r2SCAN+rVV10 run on orthorhombic BaCO3(001)/monoclinic BiVO4(11-1) stack finished: work of separation per unit area = 0.800 J m⁻², shortest distance across the interface = 2.64 Å, interface dipole = -1.74 eV
r2SCAN+rVV10 run on orthorhombic CoAsS(010)/cubic AlAs(110) stack, coincidence cell 2 finished: work of separation per unit area = 1.09 J m⁻², shortest distance across the interface = 2.31 Å, interface dipole = 0.236 eV
r2SCAN+rVV10 run on cubic SrF2(110)/orthorhombic SrZrO3(001) stack finished: work of separation per unit area = 0.956 J m⁻², shortest distance across the interface = 2.19 Å, interface dipole = -1.76 eV
r2SCAN+rVV10 run on c-BN(110)/tetragonal HfO2(100) stack finished: work of separation per unit area = 2.49 J m⁻², shortest distance across the interface = 1.55 Å, interface dipole = 2.55 eV
r2SCAN+rVV10 with HSE06 band edges run on fcc Pb(110)/orthorhombic Ca2SiO4(100) Schottky contact (remark: this method failed a lab check: a barrier's change between two metals on one substrate) finished: Ec − EF at the interface = 2.43 eV, EF − Ev at the interface = 3.50 eV
r2SCAN+rVV10 with HSE06 band edges run on cubic AuZn(110)/hexagonal PrBr3(10-10) Schottky contact (remark: this method failed a lab check: a barrier's change between two metals on one substrate; 4f levels left out) finished: Ec − EF at the interface = 1.22 eV, EF − Ev at the interface = 3.09 eV
r2SCAN+rVV10 run on Fm-3m Pt(111) on Pm-3m SmRh(111) finished: work of separation per unit area = 3.87 J m⁻², shortest distance across the interface = 2.68 Å, contact potential difference = 1.99 eV
r2SCAN+rVV10 with HSE06 band edges run on spinel Co3O4(110) on top of mullite-type Bi2Al4O9(010), coincidence cell 2 finished: valence band offset Ev(film) − Ev(substrate) = 1.64 eV, conduction band offset Ec(film) − Ec(substrate) = 0.980 eV
DFT (r2SCAN) run on orthorhombic Hf1 Pt1 Zn2 (Cmcm) finished: atomic volume = 16 Å^3/atom
r2SCAN+rVV10 with HSE06 band edges run on bilayer with PdS2 on top of WTeSe (remark: this method failed a lab check: barrier for holes) finished: valence band offset Ev(bottom layer) − Ev(top layer) = 0.787 eV
r2SCAN+rVV10 with HSE06 band edges run on tetragonal CdSnAs2(110) on top of hexagonal WSe2(0001) finished: valence band offset Ev(film) − Ev(substrate) = 0.0613 eV, conduction band offset Ec(film) − Ec(substrate) = -1.16 eV
DFT (r2SCAN) run on orthorhombic BiTaO4 (bismuth tantalate) (Pnna) finished: minimum matching area on Ge(001) within 2% lattice mismatch = 225 Å², ε_misfit on Ge(001) (best simple lattice match) = 3.9 %
r2SCAN+rVV10 with HSE06 band edges run on bilayer with BiOCl on top of SnS (remark: this method failed a lab check: barrier for holes) finished: valence band offset Ev(bottom layer) − Ev(top layer) = 3.07 eV
r2SCAN+rVV10 run on tetragonal Cu2WS4(001)/cubic Ge(100) stack finished: work of separation per unit area = 0.458 J m⁻², shortest distance across the interface = 2.40 Å, interface dipole = 0.490 eV
r2SCAN+rVV10 with HSE06 band edges run on cubic InAs(111)A on top of rhombohedral KErTe2(0001), coincidence cell 2 (remark: 4f levels left out) finished: valence band offset Ev(film) − Ev(substrate) = -0.0204 eV, conduction band offset Ec(film) − Ec(substrate) = -1.38 eV
HSE06 + SOC run on Al0.625Ga0.375Sb/In0.875Ga0.125As on In0.875Ga0.125As(001) finished: conduction band offset Ec(second layer) − Ec(first layer) = -1.29 eV, valence band offset Ev(first layer) − Ev(second layer) = 0.438 eV, computed Eg(first layer) = 1.19 eV, computed Eg(second layer) = 0.341 eV
r2SCAN+rVV10 with HSE06 band edges run on SiC(110) (F-43m) on top of perovskite YScO3(100) finished: valence band offset Ev(film) − Ev(substrate) = 2.69 eV, conduction band offset Ec(film) − Ec(substrate) = -1.39 eV
r2SCAN+rVV10 run on Fm-3m Ni(111) on I-42d CuAlS2(101) (remark: this method failed a lab check: work of separation) finished: work of separation per unit area = 1.68 J m⁻²
r2SCAN+rVV10 with HSE06 band edges run on hexagonal AuSn(0001)/rhombohedral KLaO2(0001) Schottky contact (remark: this method failed a lab check: a barrier's change between two metals on one substrate) finished: Ec − EF at the interface = 3.49 eV, EF − Ev at the interface = 1.64 eV
r2SCAN+rVV10 with HSE06 band edges run on bilayer with W0.5Mo0.5S2 on top of BiBrTe (remark: this method failed a lab check: barrier for holes) finished: valence band offset Ev(bottom layer) − Ev(top layer) = 0.127 eV
r2SCAN+rVV10 with HSE06 band edges run on rhombohedral ZnTiO3(0001) on top of trigonal Ge2Sb2Te5(0001) finished: valence band offset Ev(film) − Ev(substrate) = -1.60 eV, conduction band offset Ec(film) − Ec(substrate) = 2.83 eV
r2SCAN+rVV10 run on fcc Ag(111)/cubic LuNiSb(110) stack finished: shortest distance across the interface = 2.63 Å, interface dipole = 0.674 eV
r2SCAN+rVV10 with HSE06 band edges run on Cmcm Al2TiO5(010) on P63/mmc InSe(0001) finished: valence band offset Ev(film) − Ev(substrate) = -3.44 eV, conduction band offset Ec(film) − Ec(substrate) = 0.163 eV
r2SCAN+rVV10 run on spinel ZnAl2S4(110)/cubic SrTiO3(110) stack finished: work of separation per unit area = 0.901 J m⁻², shortest distance across the interface = 1.73 Å, interface dipole = 0.418 eV